Simulation summary

Crystal & Space group & Case & Theory & Remark & Result \\
\hline
Hg2Zn3Se5 & Imm2 & - & SevenNet-0 (machine-learned potential) & without LO-TO splitting & highest Γ-point phonon frequency 194 cm-1 \\
hexagonal AlAs₂Zr₆(101̄0) & P6̄2m & thickness t = 12.7 Å & PBEsol & - & E_surf 1.84 J m-2 \\